Simulation summary

Compound  Space group  Case  Functional  Remark  Result
3-atom Rh cluster on hydroxylated monoclinic HfO2(-111), with 2.3 terminal OH and 2.3 bridging OH per nm²  -  lowest heaped or upright form  r2SCAN+rVV10  -  minimum Rh–Rh distance within the cluster 2.30 Å; shortest adsorbate–O(surface) distance 2.16 Å; Bader net charge on the supported cluster (positive = electron-deficient) 0.13 e; Σm_Hirshfeld over the cluster atoms (spin only) 2.9 μB; metal–support adhesion energy of the whole cluster, with the free cluster held in its adsorbed shape (positive if bound) 3.77 eV
AlSc  Pm-3m  freestanding 2.39 nm thick membrane with (110) surface orientation, made, 10 atomic layers  RPBE on rescaled r2SCAN geometries  not checked against measurements  energy ΔE above the bulk crystalline phase (T = 0 K) 0.119 eV per atom; effective surface energy γ_eff at 0 K (excess energy per nominal area) 1.16 J/m²
GeSe2 in the amorphous state  -  one Cl2 molecule, at one cell's lowest site, centred 3.35 Å from the nearest atom of the undisturbed glass, closest contact Cl to Se 2.66 Å, at rest  r2SCAN+rVV10  a learned potential made the glass; for the intact gas, which may also react with the glass; the gas is partly an ion, which semilocal DFT favours  molecular Bader charge -0.36 e; bond distance within the molecule 2.143 Å; maximum atomic displacement of the glass 0.28 Å; energy cost of deforming the glass 0.13 eV
gaseous S(NMe2)2  -  name: bis(dimethylamido)sulfur  G0W0@ωB97X-D3(BJ)//ωB97X-D3(BJ)  -  ionization energy of occupied level 13, counted from the highest, degenerate levels grouped 16.1 eV; ionization energy of occupied level 14, counted from the highest, degenerate levels grouped 16.6 eV; ionization energy of occupied level 15, counted from the highest, degenerate levels grouped 18.8 eV
clean Al(111) surface  -  Cl atom (bonded to 2 Al of the surface) of reacted ClF3 (split into Cl (on Al) and 3 × F (on Al)), coverage 0.91 per nm²  r2SCAN+rVV10  other products may be lower  shortest Cl–Al_surf bond distance 2.34 Å; d_max(Cl–Al_surf) 2.42 Å; Δz above the uppermost heavy atom of the adsorbate-free surface 2.3 Å
gaseous TaEtCl3  -  name: trichloro(ethyl)tantalum  binary-encounter-Bethe (BEB) theory on G0W0 levels//ωB97X-D3(BJ)  not checked against measurements  ionization rate constant K_iz for Maxwellian electrons at T_e = 2 eV 6.9e-16 m³/s; ionization rate constant K_iz for Maxwellian electrons at T_e = 3 eV 4.9e-15 m³/s; ionization rate constant K_iz for Maxwellian electrons at T_e = 5 eV 3.1e-14 m³/s; ionization rate constant K_iz for Maxwellian electrons at T_e = 10 eV 1.6e-13 m³/s
ZrSiO4 in the amorphous state  -  one H2O molecule, at one cell's lowest site, centred 2.28 Å from the nearest atom of the undisturbed glass, closest contact H to O 1.59 Å  r2SCAN on r2SCAN+rVV10 geometries  not checked against measurements; a learned potential made the glass; bonds of the glass change; for the intact gas, which may also react with the glass  dissolution energy (referenced to the free gas, negative if favorable) -0.91 eV
gas–solid reaction 5 Mo(C6H6)2(g) + Si3H8(g) → Mo5Si3(s) + 10 C6H6(g) + 4 H2(g)  -  -  CCSD(T) with measured sublimation enthalpies and rev-vdW-DF2's formation energy of the solid  -  heat of reaction at 298 K (ΔH) -12.37 eV
Si(100)(2×1) with two Cl atoms per dimer (one on each Si)  -  etch step (*Si)2(*SiCl)SiCl → the surface without it + SiCl2(g) (SiCl2 leaving, with its neighbour's Cl; doped with As; As in place of a subsurface Si, two bonds from the site), 1.18 nm² cell  r2SCAN+rVV10  the saddle covers only part of the step  transition-state shift in the cell's outward dipole moment, referenced to the surface before the step -0.23 e Å; charge q on the reacting Cl at the TS geometry by Hirshfeld partitioning -0.14 e
β-ZrF4(-111)  -  ligand transfer F* + TiCl4 → Cl* + TiFCl3, which hands Cl to a top Zr atom (originally bonded to 6 F), 1.80 nm² cell  HSE06-D3(BJ)//r2SCAN+rVV10  not checked against measurements  initial-state adsorption energy E_ads (negative values indicate binding) -0.61 eV; energy change of reaction, separated reactants to products after desorption 0.05 eV; ΔE from separated reactants to adsorbed products, prior to desorption -0.64 eV; E_des of the gaseous product 0.70 eV
Ir(111), with a quarter layer of O in fcc hollows (2×2)  -  surface Ir atom (bonded to 9 Ir, and to N of the adsorbate; 1.1 Å below the adsorbate-free surface's top heavy atom) beside intact adsorbed tBuNH2, coverage 0.98 per nm²  r2SCAN ΔSCF on r2SCAN+rVV10 geometries  its lab check passed, but had no case like this  Ir 4f7/2 binding energy (referenced to the Fermi level, calibrated to one measured line) 60.48 eV; Ir 4f7/2 CLS relative to the substrate component -0.33 eV; initial-state component of the Ir 4f7/2 binding energy shift with respect to the substrate line -0.43 eV; Ir 4f7/2 final-state shift vs. the substrate line 0.10 eV
copper on Al sites in the RuAl(110) / N-terminated TiN(111) coincidence interface  -  one solute atom per 1.64 nm², matched at 13:21 surface cells, rotated by 11.3°, TiN strained by 1.7% and -1.2%  GGA-PBEsol  not checked against measurements; an idealized interface, with no sites tried inside the TiN  min E_seg vs. substitutional solute in bulk RuAl (E_seg < 0: segregation favored) -0.18 eV